With DFT-PBEsol, we obtain for SnAu3 (Imm2) a power reflection coefficient at 589 nm of 72.86 %, a refractive index at a wavelength of 589 nm of 2.072, an extinction coefficient at 589 nm of 4.594, a refractive index at a wavelength of 193 nm of 1.372 and an extinction coefficient at 193 nm of 1.817.
With DFT-PBEsol, we obtain for ZrCeS4 (P4/nmm) (2 + 2 superlattice) a power reflection coefficient at 589 nm of 38.68 %, a refractive index at a wavelength of 589 nm of 2.797, an extinction coefficient at 589 nm of 1.957, a refractive index at a wavelength of 193 nm of 1.847 and an extinction coefficient at 193 nm of 1.881.
With mBEEF, we obtain for ordered Cd0.5Hg0.5O (Pmma) (1 + 1 superlattice) a power reflection coefficient at 589 nm of 25.84 %, a refractive index at a wavelength of 589 nm of 2.865, an extinction coefficient at 589 nm of 0.718, a refractive index at a wavelength of 193 nm of 1.771 and an extinction coefficient at 193 nm of 0.947.
With DFT-PBEsol, we obtain for PtPdNi2Si2 (P21/m) (2 + 2 superlattice) a power reflection coefficient at 589 nm of 53.24 %, a refractive index at a wavelength of 589 nm of 3.023, an extinction coefficient at 589 nm of 3.110, a refractive index at a wavelength of 193 nm of 1.865 and an extinction coefficient at 193 nm of 2.005.
With PBEsol+D3(BJ), we obtain for Al2Ga2N2PAs (Amm2) (1 + 1 superlattice) a power reflection coefficient at 589 nm of 26.60 %, a refractive index at a wavelength of 589 nm of 3.080, an extinction coefficient at 589 nm of 0.373 and an extinction coefficient at 193 nm of 2.486.
With DFT (r2SCAN), we obtain for NiPtPdTa (P4/mmm) (2 + 2 superlattice) a power reflection coefficient at 589 nm of 55.22 %, a refractive index at a wavelength of 589 nm of 4.984, an extinction coefficient at 589 nm of 2.952, a refractive index at a wavelength of 193 nm of 1.309 and an extinction coefficient at 193 nm of 2.295.
With WC, we obtain for NiAs-type SnIr a power reflection coefficient at 589 nm of 58.88 %, a refractive index at a wavelength of 589 nm of 2.071, an extinction coefficient at 589 nm of 3.274, a refractive index at a wavelength of 193 nm of 1.376 and an extinction coefficient at 193 nm of 2.371.
Calculations on SnW3 (Pm-3n) with WC yield a power reflection coefficient at 589 nm of 57.91 %, a refractive index at a wavelength of 589 nm of 4.537, an extinction coefficient at 589 nm of 3.529, a refractive index at a wavelength of 193 nm of 1.866 and an extinction coefficient at 193 nm of 2.337.
With optPBE-vdW, we obtain for Zn2VS4 (I-4) a power reflection coefficient at 589 nm of 26.85 %, a refractive index at a wavelength of 589 nm of 3.095, an extinction coefficient at 589 nm of 0.395, a refractive index at a wavelength of 193 nm of 2.113 and an extinction coefficient at 193 nm of 1.117.
Calculations on Ru2LaAsSi (I4mm) with r2SCAN+rVV10 yield a power reflection coefficient at 589 nm of 44.90 %, a refractive index at a wavelength of 589 nm of 3.662, an extinction coefficient at 589 nm of 2.202, a refractive index at a wavelength of 193 nm of 2.069 and an extinction coefficient at 193 nm of 2.004.
With TM, we obtain for Nb2Pd (I4/mcm) a power reflection coefficient at 589 nm of 64.50 %, a refractive index at a wavelength of 589 nm of 3.161, an extinction coefficient at 589 nm of 4.278, a refractive index at a wavelength of 193 nm of 1.186 and an extinction coefficient at 193 nm of 2.130.
Calculations on YbPdPtPb (P4/mmm) (2 + 2 superlattice) with DFT (r2SCAN) yield a power reflection coefficient at 589 nm of 67.96 %, a refractive index at a wavelength of 589 nm of 1.946, an extinction coefficient at 589 nm of 3.952, a refractive index at a wavelength of 193 nm of 1.234 and an extinction coefficient at 193 nm of 1.765.
Calculations on NiMnS2 (P-4m2) with DFT (r2SCAN) yield a power reflection coefficient at 589 nm of 41.74 %, a refractive index at a wavelength of 589 nm of 2.522, an extinction coefficient at 589 nm of 2.216, a refractive index at a wavelength of 193 nm of 1.940 and an extinction coefficient at 193 nm of 1.604.
Calculations on Cu6PtNi (P4/nmm) (2 + 2 superlattice) with DFT-PBEsol yield a power reflection coefficient at 589 nm of 66.00 %, a refractive index at a wavelength of 589 nm of 2.194, an extinction coefficient at 589 nm of 3.951, a refractive index at a wavelength of 193 nm of 1.213 and an extinction coefficient at 193 nm of 1.772.
Calculations on Ti3Si (Pmmn) with DFT (r2SCAN) yield a power reflection coefficient at 589 nm of 54.82 %, a refractive index at a wavelength of 589 nm of 3.414, an extinction coefficient at 589 nm of 3.277, a refractive index at a wavelength of 193 nm of 1.773 and an extinction coefficient at 193 nm of 2.163.
Calculations on IrNiGe2 (Pmc21) (1 + 1 superlattice) with LAK yield a power reflection coefficient at 589 nm of 48.22 %, a refractive index at a wavelength of 589 nm of 3.439, an extinction coefficient at 589 nm of 2.620, a refractive index at a wavelength of 193 nm of 1.783 and an extinction coefficient at 193 nm of 2.501.
With DFT-PBEsol, we obtain for α-PbO2-type SnO2 (Pbcn) (remark: doubtful: two programs disagree under PBEsol) a power reflection coefficient at 589 nm of 15.53 %, a refractive index at a wavelength of 589 nm of 2.286 and an extinction coefficient at 193 nm of 0.729. Experimentally, SnO2 (P42/mnm) has a refractive index of 1.997 (at 589 nm).
Calculations on Nb3Ti3Si2 (P21/m) (2 + 2 superlattice) with DFT (r2SCAN) yield a power reflection coefficient at 589 nm of 56.84 %, a refractive index at a wavelength of 589 nm of 3.590, an extinction coefficient at 589 nm of 3.494, a refractive index at a wavelength of 193 nm of 1.592 and an extinction coefficient at 193 nm of 2.334.
With v2-sregTM, we obtain for MnFeCo2Ge2 (Pmc21) (1 + 1 superlattice) a power reflection coefficient at 589 nm of 55.81 %, a refractive index at a wavelength of 589 nm of 3.158, an extinction coefficient at 589 nm of 3.361, a refractive index at a wavelength of 193 nm of 1.802 and an extinction coefficient at 193 nm of 2.204.
With DFT-PBEsol, we obtain for Zn3Pt (I4/mmm) a power reflection coefficient at 589 nm of 52.32 %, a refractive index at a wavelength of 589 nm of 3.232, an extinction coefficient at 589 nm of 3.034, a refractive index at a wavelength of 193 nm of 1.226 and an extinction coefficient at 193 nm of 2.115.
Calculations on NiCoRh2Mo4 (P21/m) (2 + 2 superlattice) with DFT-PBEsol yield a power reflection coefficient at 589 nm of 64.03 %, a refractive index at a wavelength of 589 nm of 4.625, an extinction coefficient at 589 nm of 4.449, a refractive index at a wavelength of 193 nm of 0.998 and an extinction coefficient at 193 nm of 2.781.
With DFT (r2SCAN), we obtain for Hf4GaSn (P4/mcc) (1 + 1 superlattice) a power reflection coefficient at 589 nm of 41.68 %, a refractive index at a wavelength of 589 nm of 3.293 and an extinction coefficient at 193 nm of 2.478.
Calculations on Bi2InAu2Ag (P-4m2) with PBEsol+D3 yield a power reflection coefficient at 589 nm of 71.75 %, a refractive index at a wavelength of 589 nm of 1.783, an extinction coefficient at 589 nm of 4.183, a refractive index at a wavelength of 193 nm of 0.929 and an extinction coefficient at 193 nm of 1.900.
Calculations on AgCuTh2P2O2 (P-4m2) with DFT (r2SCAN) yield a power reflection coefficient at 589 nm of 43.06 %, a refractive index at a wavelength of 589 nm of 4.582, an extinction coefficient at 589 nm of 1.014, a refractive index at a wavelength of 193 nm of 2.154 and an extinction coefficient at 193 nm of 1.647.
With MS-B86bl, we obtain for Hf2Sn (I4/mcm) a power reflection coefficient at 589 nm of 48.49 %, a refractive index at a wavelength of 589 nm of 3.688, an extinction coefficient at 589 nm of 2.581, a refractive index at a wavelength of 193 nm of 1.898 and an extinction coefficient at 193 nm of 2.979.
Calculations on ordered Cr4In0.5Ga0.5 (P4/n) (2 + 2 superlattice) with DFT (r2SCAN) yield a power reflection coefficient at 589 nm of 62.12 %, a refractive index at a wavelength of 589 nm of 4.942, a refractive index at a wavelength of 193 nm of 1.577 and an extinction coefficient at 193 nm of 2.048.
With r2SCAN+rVV10, we obtain for ordered ZrIn0.5Al0.25Ga0.25 (Cmmm) (1 + 1 superlattice) (remark: doubtful: differences from other cells or methods may come from unequal k-meshes, smearings or other settings) a power reflection coefficient at 589 nm of 47.20 %, a refractive index at a wavelength of 589 nm of 3.127, an extinction coefficient at 589 nm of 2.580, a refractive index at a wavelength of 193 nm of 1.627 and an extinction coefficient at 193 nm of 2.540.
Calculations on InCdSr4Si2 (Pmm2) (1 + 1 superlattice) with DFT (r2SCAN) yield a power reflection coefficient at 589 nm of 43.80 %, a refractive index at a wavelength of 589 nm of 2.854, an extinction coefficient at 589 nm of 2.336, a refractive index at a wavelength of 193 nm of 0.997 and an extinction coefficient at 193 nm of 1.571.
With DFT (r2SCAN), we obtain for inverse Heusler CoFe2Ge (remark: doubtful: two programs disagree under PBEsol) a power reflection coefficient at 589 nm of 59.38 % and an extinction coefficient at 589 nm of 3.730.
With DFT (r2SCAN), we obtain for ordered NiZn0.5Hg0.5Ga (Pmmm) (1 + 1 superlattice) a power reflection coefficient at 589 nm of 38.30 %, a refractive index at a wavelength of 589 nm of 2.335, an extinction coefficient at 589 nm of 2.004, a refractive index at a wavelength of 193 nm of 1.010 and an extinction coefficient at 193 nm of 1.997.
Calculations on SnGeO4 (Cmmm) with HSE06+BSE yield a power reflection coefficient at 589 nm of 12.06 % and a refractive index at a wavelength of 589 nm of 2.064.
Calculations on Zr2MnZn (P4/mmm) with AM05 yield a power reflection coefficient at 589 nm of 56.64 %, a refractive index at a wavelength of 589 nm of 3.906, an extinction coefficient at 589 nm of 3.458, a refractive index at a wavelength of 193 nm of 1.141 and an extinction coefficient at 193 nm of 2.311.